Calculated properties

compound; symmetry; case; functional; result
Al4P2AsSb; Cm; (010)-oriented surface, 8.1 Å thin film; PBE; "mean distance to the nearest neighbour 2.409 Å; distance between the film's outermost nuclei 7.239 Å; shortest distance between two atoms 2.339 Å"
WMoO6; P4mm; -; PBE0; "calculated widest gap near the Fermi level 1.850 eV; calculated gap between filled and empty levels 1.850 eV"